SeO2 (space group P2_12_12_1, No. 19) by r²SCAN+rVV10 -> E_hull (compound itself excluded from the hull) 20 meV per atom
CsTa(BO3)2 (space group R3m, No. 160) by DFT (r2SCAN) -> density 4.53 g/cm³, E_coh 6.55 eV atom⁻¹
ordered Rb0.5K0.5Br (space group Fm-3m, No. 225) by hybrid DFT (HSE06) -> calculated direct gap E_g^dir 5.57 eV
GeCl2 (space group Pbcn, No. 60) by DFT (r2SCAN) -> largest principal effective mass of holes 1.33 mₑ, energy separation between the highest and second-highest valence bands at the VBM k-point 0.22 eV, smallest splitting between the lowest and next conduction bands near the conduction band minimum 0.27 eV, minimum splitting between the top two valence bands near the VBM 0.14 eV, direction-averaged effective mass of electrons or holes, whichever is heavier (r2SCAN) 0.90 mₑ, average effective mass m* of the heavier carrier relative to that of the lighter carrier, calculated with r²SCAN 1.58
intermetallic MgPtCd2 (space group Fm-3m, No. 225) by DFT (r2SCAN) -> cell volume per atom 18.0 Å³/atom
TiP-type ZrAs by r²SCAN+rVV10, from the Fermi surface -> average Drude plasma frequency 2.97 eV
Na3ReO2N2 (space group Fmm2) by hybrid DFT (HSE06) -> calculated band-gap energy 3.94 eV
Pb2AlTaO6 (space group Fm-3m) by r²SCAN, of the electrons alone, at long wavelengths -> refraction index 2.420, refractive index anisotropy (Δn) 0.000